| Formula | Symmetry | Case | experiment | Functional | Remark | Result |
|---|---|---|---|---|---|---|
| divanadium pentoxide | C2/m | - | - | DD-r²SCANH | - | excess of the least direct gap over the band gap by DD-r2SCANH 0.01 eV |
| CuGaBr4 | P-42c | - | - | rev-vdW-DF2 | - | net magnetic moment 0.00 μB per atom |
| Ta<sub>7</sub>Co<sub>5</sub>B<sub>6</sub> | P6/mmm | - | - | a learned potential, which relaxed it where DFT didn't | - | volume, as a learned potential alone relaxes it 11.47 Å³ per atom; formation energy, as a learned potential alone relaxes it -0.496 eV per atom; energy above rivals, as a learned potential alone relaxes it 136 meV per atom |
| Na2ZrO3 | C2/m | - | - | r²SCAN+rVV10 | - | net magnetic moment 0.00 μB per atom |
| CeHfO4 | P-4m2 | - | - | r2SCAN | - | net magnetic moment 0.00 μB per atom |
| KTiCl<sub>3</sub> | P6<sub>3</sub>/mmc | - | - | rev-vdW-DF2 | - | formation energy -1.83 eV per atom |
| Pd<sub>2</sub>Cu<sub>4</sub>Sn | P4/nmm | - | - | r2SCAN | - | volume 14.2 Å³ per atom |
| Nb<sub>2</sub>OsAl<sub>3</sub> | P6<sub>3</sub>/mmc | - | - | r2SCAN | - | volume 15.5 Å³ per atom |
| Ni<sub>4</sub>Al<sub>4</sub>GeSi | P3m1 | - | - | r2SCAN | - | volume 13.2 Å³ per atom |
| ScMnBe<sub>4</sub> | F-43m | NM calculation | - | r2SCAN | - | bulk modulus 134 GPa |
| Li<sub>5</sub>In<sub>2</sub>Al<sub>3</sub>S<sub>10</sub> | C2 | - | - | HSE06 | - | theoretical least direct gap 4.01 eV |
| KRaSeF | P4/nmm | - | - | HSE06 | - | formation energy -2.35 eV per atom |
| RbTlF<sub>4</sub> | I4<sub>1</sub>/amd | - | - | PBE | - | theoretical least direct gap 1.39 eV |
| Sc<sub>8</sub>Rh<sub>7</sub> | Pm-3m | - | - | r2SCAN | - | formation energy -0.96 eV per atom |
| Mg<sub>5</sub>Mn<sub>2</sub>O<sub>7</sub> | I4/mmm | - | - | r2SCAN | - | net magnetic moment 0.00 μB per atom |
| Zn3NiS4 | R3m | - | - | r2SCAN | - | net magnetic moment 0.00 μB per atom |
| Zn<sub>4</sub>MnO<sub>5</sub> | P3m1 | - | - | r²SCAN+U | - | net magnetic moment 0.00 μB per atom |
| Na2GeN2 | Ibam | - | - | HSE06 | - | formation energy -0.13 eV per atom |
| Zn<sub>3</sub>SiSb<sub>2</sub>Te<sub>2</sub> | P-4m2 | - | - | r²SCAN+rVV10 | - | formation energy -0.24 eV per atom |
| Tb<sub>2</sub>AuCd | P4/mmm | - | - | r2SCAN | - | formation energy -0.67 eV per atom |
| Mn2PdPt | P4/mmm | - | - | PBE | - | volume 14.6 Å³ per atom |
| LaIrF<sub>6</sub> | R-3m | - | - | r2SCAN | - | density 7.27 g/cm³; energy above competing phases 61 meV/atom; cohesive energy 5.00 eV/atom |
| ZnTaO<sub>3</sub>F | Pc | - | - | r²SCAN+rVV10 | - | density 7.66 g/cm³; energy above competing phases 25 meV/atom; cohesive energy 6.00 eV/atom |
| BeTa<sub>4</sub>N<sub>5</sub> | R3m | - | - | r2SCAN | the magnetic order is undecided | net magnetic moment 0.00 μB per atom |
| Mn2Co3NiSi2 | R3m | - | - | r2SCAN | - | largest atomic moment 3.36 μB; magnetisation 1.44 T; size of the spin polarisation at Fermi level 100 %; lead of parallel spins over the best other order 67 meV per magnetic atom |
| KPd<sub>3</sub>O<sub>6</sub> | C2/m | - | - | HSE06+D3 | - | volume 14.9 Å³ per atom |
| K<sub>2</sub>CoI<sub>4</sub> | P2<sub>1</sub> | - | - | r²SCAN+U+rVV10 | - | theoretical band gap 2.61 eV |
| WOCl3 | P42/mnm | no spin | WOCl3 (phase not stated): formation enthalpy = -694.1 kJ/mol (single crystal) | r²SCAN+rVV10 | - | formation energy -1.49 eV per atom |
| VMnB<sub>4</sub> | P6/mmm | - | - | r2SCAN | - | volume 7.9 Å³ per atom |
| LaHf<sub>2</sub>Zn<sub>9</sub> | R-3m | - | - | r2SCAN | - | net magnetic moment 0.15 μB per atom |
| EuTcH8 | I4mm | - | - | HSE06 | - | net magnetic moment 0.60 μB per atom |
| potassium aurate(III) | C2/c | - | KAuO2 (Pmmm): density = 7.06 g/cm³ (X-ray powder diffraction) | r2SCAN | - | density 5.57 g/cm³; energy above competing phases 15 meV/atom; cohesive energy 3.36 eV/atom |